Crystal & Symmetry & Functional & Remark & Mean bond length between the Cr site and its 12 nearest neighbours [angstrom] \\
\hline
monoclinic TiCrPd$_4$ intermetallic & C2/m & DFT-PBEsol & not the ground state & 2.720 \\
CrPtPdNi & P2/m & DFT-r2SCAN & not the ground state & 2.702 \\
monoclinic MnCr$_2$Co$_3$ intermetallic & C2/m & DFT-r2SCAN & - & 2.456 \\
monoclinic CrFe$_4$Ni$_3$ intermetallic & C2 & DFT-r2SCAN & doubtful & 2.554 \\